First-principles data

Compound & Symmetry & Functional & Formation enthalpy [eV per atom] \\
\hline
cubic Ni17 Si7 Ti6 & Fm$\bar{3}$m, no. 225 & DFT-r2SCAN & -0.7 \\
hexagonal In & P6$_{3}$/mmc, no. 194 & DFT-r2SCAN & 0.0 \\
rhombohedral Mg3 Mo1 O6 & R$\bar{3}$, no. 148 & DFT-r2SCAN & -2.6 \\
RhIr2Sn3 & Pmc21 & DFT-r2SCAN & -0.3 \\
rhombohedral Al1 Cr2 Mn1 V1 & R3m, no. 160 & DFT-r2SCAN & -0.2 \\
Si3PON5 & P1 & DFT-r2SCAN & -1.3 \\
rhombohedral Al1 Nb6 Ta1 & R$\bar{3}$m, no. 166 & DFT-r2SCAN & -0.1 \\
trigonal Co1 Mg17 O18 & P$\bar{3}$m1, no. 164 & r2SCAN+U & -2.9 \\
orthorhombic Os1 P6 Ru5 Ti6 & Amm2, no. 38 & r2SCAN+rVV10 & -1.1 \\
tetragonal H3 Li2 Pd2 & P4/mmm, no. 123 & DFT-r2SCAN & -0.4 \\
tetragonal B2 C1 Pt2 Th1 & I4/mmm, no. 139 & DFT-r2SCAN & -0.7 \\
trigonal Mo$_{2}$CH & P$\bar{3}$m1, no. 164 & DFT-r2SCAN & 0.0 \\